Simulation summary

Q: What does HISS give for an O vacancy close to the SiO2/GaN interface for the two polar orientations of GaN (1.2 Å deep in a-SiO2 on Ga-face GaN (0001), interface 1, 1 Ga + 1 Si neighbours) (remark: one site in one model; shallow levels aren't counted)?
A: The stable charge state q at EF = EV (GaN) is 2 e and the thermodynamically stable charge state at EF = E_CBM in GaN is 0.00 e.

Task: estimate the r2SCAN result for an H interstitial near where Al2O3 meets the (0001) face of GaN (interface 2: Al2O3 on the (000-1) N-terminated face of GaN, site 0.8 Å into the GaN, bonded to 1 N at q = +1, to 3 Al at q = -1) (remark: one site in one model; shallow levels aren't counted; its depth differs with its charge).
Answer: stable charge state q at EF = EV (GaN) 1 e and thermodynamically stable charge state at EF = E_CBM in GaN -1 e

Task: estimate the HISS result for V_N near the interface of coherently strained Al0.25Ga0.75N on GaN(0001) (Al0.25Ga0.75N/GaN interface 1, gallium-polar (0001) orientation of the GaN, 1.6 Å into the GaN) (remark: one site in one model; shallow levels aren't counted).
Answer: stable charge state q at EF = EV (GaN) 3 e and thermodynamically stable charge state at EF = E_CBM in GaN -1 e

Q: What does r2SCAN give for an N vacancy close to the Si3N4/GaN interface for the two polar orientations of GaN (1.2 Å deep in a-Si3N4 on Ga-face GaN (0001), interface 1, 1 Ga + 2 Si neighbours) (remark: one site in one model; shallow levels aren't counted)?
A: The stable charge state q at EF = EV (GaN) is 3 e and the thermodynamically stable charge state at EF = E_CBM in GaN is -1 e.